Simulation summary

Q: What does B3LYP-D4/C-PCM with 12 explicit outer waters give for the water-solvated [CeCl2(OH)(H2O)5] complex (dodecahedral, doublet)?
A: The nHB donated to outer-shell waters is 10 and the number of H-bonds accepted from outer-shell waters is 9.